DFT results

r²SCAN+rVV10 predicts that Cu<sub>2</sub>AuNiPt<sub>2</sub>Fe<sub>2</sub> (P-4m2) (superlattice period 2 + 2) has an electronic density of states near the Fermi level (within about 0.4 eV) of 0.442 states/eV per atom, an electron spin polarization in an energy window around E<sub>F</sub> of -46.48 % and a largest local spin magnetic moment μ<sub>spin</sub> of 3.379 μB.
PET-OMat-S (machine-learned potential) gives CuMn (Pmmm) (superlattice period 1 + 1) an atomic volume of 12 Å³/atom.